PBEsol ΔSCF on r²SCAN+rVV10 geometries gives a surface Ru atom (bonded to 9 Ru, and to 2 C of the adsorbate; 0.1 Å above the adsorbate-free surface's top heavy atom) beside intact adsorbed Ru(acac)3 on clean Ru(0001) surface (surface coverage 0.63 nm⁻²) (remark: its lab check passed, but had no case like this; partly dissociated, with a bond stretched by over 18%) a core-level Ru 3d5/2 binding energy (from the Fermi level, calibrated to one measured line) of 279.68 eV and a core-level Ru 3d5/2 binding-energy shift (relative to the substrate's own line) of -0.31 eV.